First-principles data

When V_O near the a-HfO₂/1L-MoS₂ interface (3.1 Å into the amorphous HfO2 from interface 1, at a site bonded to 3 Hf) is calculated with HSE06+D3(BJ) (remark: one site in one model; one charge is only metastable; a lower structure may be missing; this method missed its lab check), the vertical level above valence band of monolayer MoS2 (charge +1 to +2) is 1.03 eV, the relaxation energy after the vertical transition from charge +1 to +2 is 1.10 eV and the mass-weighted distortion ΔQ (+2/+1) is 5.5 amu^½ Å.